DFT results

Calculations on a surface Ti atom (bonded to H and 7 Si, and to Si of the adsorbate; level with the adsorbate-free surface's top heavy atom) beside reacted Si2H6 (split into 2 × SiH3 (on Si and Ti)) on bare C54-phase TiSi$_{2}$(001) (areal coverage of 0.64 per square nanometer) with RPBE ΔSCF on r2SCAN+rVV10 geometries (remark: its lab check passed, but had no case like this; the thin slab distorts; the surface is metastable, as it has a lower form; its calibration, in a metal, may not carry over; other products may be lower) yield a Ti 2p3/2 core-electron binding energy (CEBE) from E$_{F}$ on a scale anchored to one measured line of 453.91 eV.

Calculations on a surface Ti atom (bonded to 5 N, and to Cl of the adsorbate; 0.1 Å below the adsorbate-free surface's top heavy atom; one of 2 alike) beside the adsorbed product of the step HfCl3* → HfCl2* + Cl* (earlier: HfCl4 dissociates at its bond to Cl) on bare TiN(100) (coverage 0.86 per nm²) with r2SCAN ΔSCF on r2SCAN+rVV10 geometries (remark: its lab check passed, but had no case like this; its calibration, in a metal, may not carry over; the product may have lower forms) yield a Ti 2p3/2 core-electron binding energy (CEBE) from E$_{F}$ on a scale anchored to one measured line of 454.79 eV.